At the ωB97M-V/SMD//B3LYP-D4 level, the third transition state in the aqueous cleavage of the Ga-O bond of Ga(OH)2(H2O)-OSi(OH)3 (a cluster model of a silicate of Ga) by H3PO4 (3 further explicit waters, etchant at 1 mol/L, a path on which the metal first binds the new group; at this point: H transfer) shows a Wiberg bond order between the central Ga and the leaving O of 0.41, an IAO charge on the central Ga atom of 1.30 e and a leaving O atom charge (IAO) of -0.92 e.